Calculations on MgC2 (C2/m) with r2SCAN yield a volume per atom of 12 Å³ per atom.